F diffusing outward at the Si-terminated (112) surface of MoSi2 (tetragonal), F overlayer of areal density 9.7 nm⁻² (8 atoms per cell), most weakly held atom rising from its optimal site 2.15 to 4.3 Å beneath the surface to its optimal site no more than 2.15 Å beneath it, remainder left adsorbed | RPBE on rescaled rev-vdW-DF2 geometries (remark: not checked against measurements; a whole plane shifted sideways, so it may depend on the slab's size; a lower route may have been missed) | overall activation barrier Ea (not ZPE-corrected): 0.53 eV
OH-covered a-InGaZnO4 with 6.9 OH nm⁻², reaction O-H* + O-SiH2(NEt2)* → (O)2SiH2* + HNEt2 (later ligand exchange; following O-H* + SiH2(NEt2)2 → O-SiH2(NEt2)* + HNEt2; the grafted Si is bonded to one O of the surface), 1.16 nm² slab cell | RPBE//r²SCAN+rVV10 (remark: r2SCAN+rVV10 missed its lab check on barriers; may be largely strain; one patch of a glass that a learned potential made; the path ends above the lowest product, and the step's own rise may be far lower) | overall activation energy, largest rise from any state to a later one, with desorption included: 1.09 eV
bare (010) surface of β-Ga2O3, etch step *OH + *OH → *O + H2O(g) (H2O forming from OH and a neighbouring OH; once the site has reacted with 2 HF), periodic slab with a lateral area of 1.37 nm² | HSE06-D3(BJ)//r²SCAN+rVV10 (remark: not checked against measurements; a better way to the gas may need less; a higher saddle may lie on the way; the initial surface may have a lower form; the saddle covers only a later part of the step; the surface is metastable, as it has a lower form) | overall activation energy (maximum energy rise from any state to any later state, desorption included): 2.80 eV
a-SiO2 surface with an areal OH density of 4.1 × 10¹⁴ cm⁻², reaction O-H* + SiH3(NiPr2) → O-SiH2(NiPr2)* + H2 (first ligand exchange), periodic cell with a 1.45 nm² cross section | rev-vdW-DF2//r²SCAN+rVV10 (remark: r2SCAN+rVV10 missed its lab check on barriers; includes a rearrangement after desorption; one patch of a glass that a learned potential made) | overall activation energy (maximum energy increase from any state to any later state, including desorption): 1.53 eV
dimer-reconstructed Si(100)-(2×1) surface with each dimer atom capped by one I, etch step (*Si)2(*SiI)SiI → the surface without it + SiI2(g) (SiI2 leaving, with its neighbour's I), lateral cell area of 1.18 nm² | HSE06-D3(BJ)//r²SCAN+rVV10 (remark: r2SCAN+rVV10 missed its lab check on barriers; a ligand bridges two atoms, which the equation doesn't show; for the first to leave a perfect terrace; includes the strain of a crowded layer; the saddle may be that of another motion) | overall energy barrier, desorption included (largest energy rise from any state to any later state): 5.67 eV
inward diffusion of O at the stepped Rh(211) surface, the most weakly bound atom of an adsorbed layer of 9.9 O atoms/nm² (7 per cell), with the others left on the surface, from its most stable site on the surface to that up to 2.15 Å deep | r²SCAN+rVV10 on rescaled rev-vdW-DF2 geometries (remark: not checked against measurements; the slab may have a lower magnetic state; the saddle leads to a state with another adatom moved) | overall activation barrier Ea (not ZPE-corrected): 1.19 eV
fluorinated wurtzite ZnO(0001), with 5.6 bridging F per nm², etch step *ZnF2 + *O + HF(g) + H2O(g) → *ZnF2-F + *O-H + H2O(g), where F is shared with Zn and Zn (HF splitting its H-F bond over ZnF2 and O, with H2O as the proton's relay), 1.08 nm² cell | rev-vdW-DF2//r²SCAN+rVV10 (remark: not checked against measurements; a higher saddle may lie on the way; other bonds change too; the barrier may be largely the molecule's release from another site; the polar slab has an unscreened field) | overall energy barrier, desorption included (largest energy rise from any state to any later state): 1.33 eV
clean (110) facet of GaAs, etch step *AsH2 + *AsH → *As + AsH3(g) (AsH3 forming from AsH2 and a neighbouring AsH; once the site has reacted with 3 HBr), periodic slab with a lateral area of 1.35 nm² | RPBE//r²SCAN+rVV10 (remark: not checked against measurements; a better way to the gas may need less; the initial surface may have a lower form) | overall activation energy (maximum energy rise from any state to any later state, desorption included): 0.63 eV
monoclinic HfO2(-111) with hydroxyl coverages of 2.3 OH/nm² (terminal) and 2.3 OH/nm² (bridging), reaction O-H* + O-Hf(NMe2)3* → (O)2Hf(NMe2)2* + HNMe2 (later ligand exchange; following O-H* + Hf(NMe2)4 → O-Hf(NMe2)3* + HNMe2; the grafted Hf is bonded to two O of the surface), 1.31 nm² slab cell | ωB97M-V//r²SCAN+rVV10 (remark: r2SCAN+rVV10 missed its lab check on barriers; the path ends above the lowest product, and the step's own rise may be far lower) | overall activation energy, largest rise from any state to a later one, with desorption included: 1.97 eV
F-terminated α-Al2O3(0001) (10.2 F/nm²), ligand transfer F* + Al(CH3)3 → CH3* + AlF(CH3)2, which hands CH3 to a top Al atom (originally bonded to 2 O and 2 F; already with 2 CH3 in place of as many F), lateral cell area of 1.37 nm² | HSE06-D3(BJ)//r²SCAN+rVV10 (remark: r2SCAN+rVV10 missed its lab check on barriers; a lower path may exist; other bonds change too; the barrier may be largely the molecule's release from another site; the product has a lower form; the starting surface has a lower form) | overall energy barrier, desorption included (largest energy rise from any state to any later state): 4.15 eV
amorphous AlF3, ligand transfer F* + AlH(CH3)2 → H* + AlF(CH3)2, which hands H to a top Al atom (originally bonded to 5 F), 1.39 nm² cell | RPBE//r²SCAN+rVV10 (remark: r2SCAN+rVV10 missed its lab check on barriers; a higher saddle may lie on the way; a more strongly bound state lies off this path; one site of one small amorphous model; the barrier may be largely the molecule's release from another site) | overall energy barrier, desorption included (largest energy rise from any state to any later state): 0.80 eV
outward diffusion of F at the Si-terminated PtSi(011) surface, axes b < a < c, 1.3 F atoms/nm², from its most stable site up to 2.37 Å deep to that on the surface | BEEF-vdW on rescaled rev-vdW-DF2 geometries (remark: not checked against measurements; the saddle leads to a state with a displaced host atom) | overall activation barrier Ea (not ZPE-corrected): 1.18 eV
LaF3(0001) surface, ligand transfer F* + MoO2Cl2 → Cl* + MoO2FCl, which hands Cl to a top La atom (originally bonded to 9 F), lateral cell area of 1.33 nm² | ωB97M-V//r²SCAN+rVV10 (remark: r2SCAN+rVV10 missed its lab check on barriers; a higher saddle may lie on the way; a lower path may exist; a more strongly bound state lies off this path; other bonds change too) | overall energy barrier, desorption included (largest energy rise from any state to any later state): 1.31 eV